1. Hf4AuC2N (R-3m), interstitial Co: r2SCAN Co binding energy (one added atom) -1.09 eV, volume change on inserting one Co atom 9.3 Å^3, Δμ<sub>tot</sub> of the cell upon incorporation of a single Co atom 1.58 Bohr magnetons
2. ScZr<sub>3</sub>N<sub>4</sub> (Pm-3m), Co at an interstitial site: r2SCAN Co binding energy (one added atom) -5.69 eV, volume change on inserting one Co atom 14.8 Å^3, Δμ<sub>tot</sub> of the cell upon incorporation of a single Co atom 0.00 Bohr magnetons
3. trizirconium tetranitride (Zr<sub>3</sub>N<sub>4</sub>) (Pnma), Co at an interstitial site: r2SCAN (remark: may include the filling of a band) Co binding energy (one added atom) -2.04 eV
4. Nb<sub>3</sub>AlC<sub>2</sub> (P6<sub>3</sub>/mmc), Co at an interstitial site: LDA Co binding energy (one added atom) -0.48 eV, volume change on inserting one Co atom 6.3 Å^3, Δμ<sub>tot</sub> of the cell upon incorporation of a single Co atom 0.00 Bohr magnetons
5. YZr2N3 (I4/mmm), interstitial Co: r2SCAN Co binding energy (one added atom) -4.71 eV, volume change on inserting one Co atom 16.6 Å^3, Δμ<sub>tot</sub> of the cell upon incorporation of a single Co atom 0.00 Bohr magnetons
6. CaNbO3 (Pnma), interstitial Co: PBEsol Co binding energy (one added atom) -2.29 eV, volume change on inserting one Co atom 5.0 Å^3, Δμ<sub>tot</sub> of the cell upon incorporation of a single Co atom 0.00 Bohr magnetons
7. YTa2N4 (Cmcm), interstitial Co: r2SCAN Co binding energy (one added atom) -1.16 eV, volume change on inserting one Co atom 6.9 Å^3, Δμ<sub>tot</sub> of the cell upon incorporation of a single Co atom 0.00 Bohr magnetons
8. IrGe<sub>4</sub> (P3<sub>1</sub>21), Co at an interstitial site: r2SCAN Co binding energy (one added atom) -0.94 eV, volume change on inserting one Co atom 8.9 Å^3, Δμ<sub>tot</sub> of the cell upon incorporation of a single Co atom 0.00 Bohr magnetons